First-principles data

When an O atom (neighbours Ga at 1.81 Å (which has 4 O), Zn at 1.97 Å (5 O), In at 2.05 Å (4 O); 3.57 Å from the defect) at an O vacancy holding one H (charge 0; as H on metal; the missing O was bonded to 2 In, 1 Ga and 1 Zn; nearest metals In at 1.6 Å, Ga at 2.3 Å, Zn at 2.3 Å, In at 2.4 Å and Ga at 3.4 Å) in amorphous InGaZnO4 (cooled at 3 K/ps) is calculated with LAK on r2SCAN geometries (remark: not checked against measurements; a learned potential made the glass; it may ionize in a larger cell; this form is never the stable one in HSE06), the ¹⁷O isotropic hfcc is -51.2 MHz, the ¹⁷O hyperfine tensor eigenvalue closest to zero is -39.8 MHz, the ¹⁷O hyperfine principal value (intermediate in magnitude) is -40.1 MHz and the largest-magnitude principal value of the ¹⁷O hyperfine tensor is -73.8 MHz.
We ran r2SCAN meta-GGA on an O atom (neighbours In at 2.11 Å (which has 5 O), In at 2.11 Å (4 O), In at 2.16 Å (6 O); 2.92 Å from the defect) at an O vacancy (charge +1; the missing O was bonded to 2 In and 1 Ga; nearest metals In at 1.8 Å, In at 2.1 Å, Ga at 2.3 Å, In at 3.0 Å and Ga at 3.4 Å) in amorphous phase of In-Ga-Zn-O with 3:2:1 cation stoichiometry (remark: not checked against measurements; a learned potential made the glass; it may ionize in a larger cell; this form is never the stable one in HSE06) and found that its ¹⁷O isotropic hfcc is -48.2 MHz, its ¹⁷O hyperfine tensor eigenvalue closest to zero is -35.7 MHz, its ¹⁷O hyperfine principal value (intermediate in magnitude) is -35.8 MHz and its largest-magnitude principal value of the ¹⁷O hyperfine tensor is -73.1 MHz.
When an O atom (neighbours Ga at 1.86 Å (which has 3 O), Zn at 1.94 Å (4 O), Zn at 1.95 Å (4 O); 3.47 Å from the defect) at an O vacancy holding one H (charge 0; as H on metal; the missing O was bonded to 1 Ga and 2 Zn; nearest metals Zn at 1.4 Å, Zn at 2.0 Å, Ga at 2.6 Å, Ga at 3.2 Å and Zn at 3.5 Å) in amorphous ternary oxide containing gallium and zinc in a mole ratio of 1 to 2 is calculated with r2SCAN meta-GGA (remark: not checked against measurements; a learned potential made the glass; this form is never the stable one in HSE06), the ¹⁷O isotropic hfcc is -48.2 MHz, the ¹⁷O hyperfine tensor eigenvalue closest to zero is -32.0 MHz, the ¹⁷O hyperfine principal value (intermediate in magnitude) is -32.7 MHz and the largest-magnitude principal value of the ¹⁷O hyperfine tensor is -79.8 MHz.
We ran LAK on r2SCAN geometries on an O atom (neighbours Ga at 1.88 Å (which has 5 O), Ga at 1.89 Å (5 O), Ga at 2.02 Å (5 O); H at 2.18 Å; 2.18 Å from the defect) at interstitial H (charge 0; as H on metal; nearest metals Zn at 2.0 Å, Ga at 2.1 Å, Ga at 2.6 Å, Ga at 2.9 Å and Ga at 3.2 Å) in amorphous phase of In-Ga-Zn-O with 1:4:1 cation stoichiometry (remark: a learned potential made the glass; this form is never the stable one in HSE06) and found that its ¹⁷O isotropic hfcc is -55.0 MHz, its ¹⁷O hyperfine tensor eigenvalue closest to zero is -31.0 MHz, its ¹⁷O hyperfine principal value (intermediate in magnitude) is -32.0 MHz and its largest-magnitude principal value of the ¹⁷O hyperfine tensor is -101 MHz.
When an O atom (neighbours Ga at 1.97 Å (which has 5 O), Ga at 2.01 Å (4 O), Zn at 2.03 Å (5 O), In at 2.14 Å (6 O); 2.66 Å from the defect) at an O vacancy (charge +1; the missing O was bonded to 1 In and 2 Ga; nearest metals Ga at 1.8 Å, Ga at 1.8 Å, In at 2.5 Å, Ga at 3.0 Å and Zn at 3.2 Å) in amorphous phase of In-Ga-Zn-O with 1:3:2 cation stoichiometry is calculated with HSE06 on r2SCAN geometries (remark: not checked against measurements; a learned potential made the glass; this form is never the stable one in HSE06), the ¹⁷O isotropic hfcc is -34.5 MHz, the ¹⁷O hyperfine tensor eigenvalue closest to zero is -24.8 MHz, the ¹⁷O hyperfine principal value (intermediate in magnitude) is -24.9 MHz and the largest-magnitude principal value of the ¹⁷O hyperfine tensor is -53.7 MHz.
When an O atom (neighbours Ga at 1.79 Å (which has 4 O), Zn at 1.97 Å (4 O), Zn at 1.97 Å (5 O); 2.46 Å from the defect) at interstitial H (charge 0; as H on metal; nearest metals Ga at 1.8 Å, Ga at 2.5 Å, Zn at 2.7 Å, Zn at 3.1 Å and Zn at 3.3 Å) in amorphous phase of In-Ga-Zn-O with 1:3:6 cation stoichiometry is calculated with LAK on r2SCAN geometries (remark: a learned potential made the glass; this form is never the stable one in HSE06), the ¹⁷O isotropic hfcc is -12.2 MHz, the ¹⁷O hyperfine tensor eigenvalue closest to zero is -0.4 MHz, the ¹⁷O hyperfine principal value (intermediate in magnitude) is -0.7 MHz and the largest-magnitude principal value of the ¹⁷O hyperfine tensor is -35.5 MHz.
We ran HSE06 on r2SCAN geometries on an O atom (neighbours In at 2.18 Å (which has 5 O), In at 2.19 Å (6 O), In at 2.25 Å (5 O), In at 2.42 Å (6 O); 3.49 Å from the defect) at an O vacancy (charge +1; the missing O was bonded to 1 In and 2 Zn; nearest metals Zn at 1.8 Å, In at 2.0 Å, Zn at 2.3 Å, In at 3.1 Å and In at 3.6 Å) in amorphous In-Zn oxide (In:Zn = 5:1) (remark: not checked against measurements; a learned potential made the glass; it may ionize in a larger cell; this form is never the stable one in HSE06) and found that its ¹⁷O isotropic hfcc is -36.5 MHz, its ¹⁷O hyperfine tensor eigenvalue closest to zero is -26.8 MHz, its ¹⁷O hyperfine principal value (intermediate in magnitude) is -26.8 MHz and its largest-magnitude principal value of the ¹⁷O hyperfine tensor is -55.9 MHz.
When an O atom (neighbours In at 2.09 Å (which has 5 O), In at 2.15 Å (6 O), In at 2.36 Å (5 O), In at 2.41 Å (5 O); 3.05 Å from the defect) at an O vacancy (charge +1; the missing O was bonded to 2 In and 2 Zn; nearest metals In at 2.0 Å, Zn at 2.0 Å, In at 2.5 Å, Zn at 2.7 Å and Zn at 3.1 Å) in amorphous In-Ga-Zn oxide (In:Ga:Zn = 5:1:6) is calculated with HSE06 on r2SCAN geometries (remark: not checked against measurements; a learned potential made the glass; it may ionize in a larger cell; this form is never the stable one in HSE06), the ¹⁷O isotropic hfcc is -105 MHz, the ¹⁷O hyperfine tensor eigenvalue closest to zero is -97.0 MHz, the ¹⁷O hyperfine principal value (intermediate in magnitude) is -98.0 MHz and the largest-magnitude principal value of the ¹⁷O hyperfine tensor is -119 MHz.
We ran HSE06 on r2SCAN geometries on an O atom (neighbours Ga at 1.85 Å (which has 4 O), Ga at 1.88 Å (5 O), Ga at 2.12 Å (6 O); 2.18 Å from the defect) at an O vacancy (charge +1; the missing O was bonded to 4 Ga; nearest metals Ga at 1.7 Å, Ga at 2.1 Å, Ga at 2.2 Å, Ga at 2.3 Å and Ga at 3.3 Å) in a-Ga2O3 (remark: not checked against measurements; a learned potential made the glass; this form is never the stable one in HSE06) and found that its ¹⁷O isotropic hfcc is -72.4 MHz, its ¹⁷O hyperfine tensor eigenvalue closest to zero is -60.1 MHz, its ¹⁷O hyperfine principal value (intermediate in magnitude) is -60.9 MHz and its largest-magnitude principal value of the ¹⁷O hyperfine tensor is -96.1 MHz.
When an O atom (neighbours Zn at 1.88 Å (which has 4 O), Zn at 2.01 Å (4 O), In at 2.16 Å (4 O), In at 2.21 Å (5 O); 3.21 Å from the defect) at an O vacancy (charge +1; the missing O was bonded to 1 In, 1 Ga and 1 Zn; nearest metals In at 2.1 Å, Zn at 2.2 Å, Ga at 2.5 Å, Zn at 3.4 Å and Zn at 3.5 Å) in amorphous phase of In-Ga-Zn-O with 2:1:2 cation stoichiometry is calculated with LAK on r2SCAN geometries (remark: not checked against measurements; a learned potential made the glass; it may ionize in a larger cell; this form is never the stable one in HSE06), the ¹⁷O isotropic hfcc is -70.7 MHz, the ¹⁷O hyperfine tensor eigenvalue closest to zero is -62.0 MHz, the ¹⁷O hyperfine principal value (intermediate in magnitude) is -62.3 MHz and the largest-magnitude principal value of the ¹⁷O hyperfine tensor is -87.9 MHz.
We ran LAK on r2SCAN geometries on an O atom (neighbours Ga at 1.91 Å (which has 4 O), Zn at 2.05 Å (4 O), Zn at 2.09 Å (4 O), In at 2.22 Å (4 O); 3.13 Å from the defect) at an O vacancy (charge +1; the missing O was bonded to 2 In and 1 Ga; nearest metals Ga at 1.7 Å, In at 2.1 Å, In at 2.4 Å, Ga at 3.4 Å and Zn at 3.5 Å) in amorphous phase of In-Ga-Zn-O with 3:1:2 cation stoichiometry (remark: not checked against measurements; a learned potential made the glass; this form is never the stable one in HSE06) and found that its ¹⁷O isotropic hfcc is -48.2 MHz, its ¹⁷O hyperfine tensor eigenvalue closest to zero is -40.4 MHz, its ¹⁷O hyperfine principal value (intermediate in magnitude) is -40.5 MHz and its largest-magnitude principal value of the ¹⁷O hyperfine tensor is -63.8 MHz.
We ran r2SCAN meta-GGA on an O atom (neighbours In at 2.09 Å (which has 5 O), In at 2.12 Å (5 O), In at 2.14 Å (6 O); 2.78 Å from the defect) at an O vacancy holding two H (charge +1; as H2; the missing O was bonded to 3 Ga; nearest metals Ga at 1.8 Å, Ga at 2.2 Å, Ga at 2.3 Å, Ga at 3.3 Å and In at 3.4 Å) in amorphous ternary oxide containing indium and gallium in a mole ratio of 1 to 1 (remark: not checked against measurements; a learned potential made the glass; it may ionize in a larger cell; this form is never the stable one in HSE06) and found that its ¹⁷O isotropic hfcc is -56.6 MHz, its ¹⁷O hyperfine tensor eigenvalue closest to zero is -51.2 MHz, its ¹⁷O hyperfine principal value (intermediate in magnitude) is -51.3 MHz and its largest-magnitude principal value of the ¹⁷O hyperfine tensor is -67.2 MHz.
When an O atom (neighbours Zn at 1.85 Å (which has 3 O), In at 2.07 Å (4 O), In at 2.17 Å (6 O); 3.17 Å from the defect) at an O vacancy (charge +1; the missing O was bonded to 1 In, 1 Ga and 1 Zn; nearest metals Ga at 1.6 Å, In at 2.3 Å, Zn at 2.6 Å, Ga at 3.4 Å and Zn at 3.5 Å) in amorphous phase of In-Ga-Zn-O with 2:1:1 cation stoichiometry is calculated with r2SCAN meta-GGA (remark: not checked against measurements; a learned potential made the glass; this form is never the stable one in HSE06), the ¹⁷O isotropic hfcc is -36.2 MHz, the ¹⁷O hyperfine tensor eigenvalue closest to zero is -22.4 MHz, the ¹⁷O hyperfine principal value (intermediate in magnitude) is -23.1 MHz and the largest-magnitude principal value of the ¹⁷O hyperfine tensor is -63.0 MHz.
When an O atom (neighbours Ga at 1.83 Å (which has 3 O), In at 2.13 Å (5 O), In at 2.31 Å (5 O); 2.75 Å from the defect) at an O vacancy (charge +1; the missing O was bonded to 1 Ga and 2 Zn; nearest metals Ga at 1.8 Å, Zn at 2.0 Å, Zn at 2.2 Å, In at 2.9 Å and Ga at 3.4 Å) in amorphous phase of In-Ga-Zn-O with 5:1:3 cation stoichiometry is calculated with r2SCAN meta-GGA (remark: not checked against measurements; a learned potential made the glass; this form is never the stable one in HSE06), the ¹⁷O isotropic hfcc is -29.4 MHz, the ¹⁷O hyperfine tensor eigenvalue closest to zero is -18.4 MHz, the ¹⁷O hyperfine principal value (intermediate in magnitude) is -18.8 MHz and the largest-magnitude principal value of the ¹⁷O hyperfine tensor is -50.9 MHz.
We ran r2SCAN meta-GGA on an O atom (neighbours Zn at 1.85 Å (which has 4 O), Zn at 1.93 Å (4 O), In at 2.12 Å (6 O); 2.59 Å from the defect) at interstitial H (charge 0; as H on metal; nearest metals Zn at 1.7 Å, In at 1.9 Å, In at 3.4 Å, In at 3.5 Å and Zn at 3.6 Å) in amorphous phase of In-Ga-Zn-O with 3:1:1 cation stoichiometry (remark: a learned potential made the glass; the structure isn't a minimum in HSE06; this form is never the stable one in HSE06) and found that its ¹⁷O isotropic hfcc is -29.2 MHz, its ¹⁷O hyperfine tensor eigenvalue closest to zero is -8.0 MHz, its ¹⁷O hyperfine principal value (intermediate in magnitude) is -8.2 MHz and its largest-magnitude principal value of the ¹⁷O hyperfine tensor is -71.6 MHz.
We ran LAK on r2SCAN geometries on an O atom (neighbours Ga at 1.81 Å (which has 3 O), Ga at 1.87 Å (4 O), In at 2.25 Å (5 O); 2.86 Å from the defect) at an O vacancy (charge +1; the missing O was bonded to 2 Ga and 1 Zn; nearest metals Ga at 1.8 Å, Ga at 1.8 Å, Zn at 2.7 Å, Ga at 3.5 Å and Zn at 3.5 Å) in amorphous phase of In-Ga-Zn-O with 2:3:1 cation stoichiometry (remark: not checked against measurements; a learned potential made the glass; this form is never the stable one in HSE06) and found that its ¹⁷O isotropic hfcc is -25.4 MHz, its ¹⁷O hyperfine tensor eigenvalue closest to zero is -12.6 MHz, its ¹⁷O hyperfine principal value (intermediate in magnitude) is -12.8 MHz and its largest-magnitude principal value of the ¹⁷O hyperfine tensor is -51.0 MHz.